HSE predicts that substitutional N on the O site complexed with an O vacancy defect in bixbyite Y₂O₃ (charge 0, spin 1/2, about C1 symmetry, nucleus: Y with 5 O at 2.22 to 2.30 Å, with the most spin) (remark: hardly checked against measurements for such a metal; the orbital term is left out, and may be large; the isotropic part lacks core polarization) has a ⁸⁹Y isotropic hyperfine coupling constant of -71.6 MHz and an anisotropic ⁸⁹Y hyperfine parameter b (A∥ = a + 2b) of -6.57 MHz.